compound, method, "d_min(C–Ru), adsorbate C to surface Ru [Å]", longest intra-adsorbate C-C bond length [Å], length of the longest C-H bond within the adsorbed species [Å]
CHCHCHC/Ru(0001), rev-vdW-DF2, 1.99, 1.46, 1.14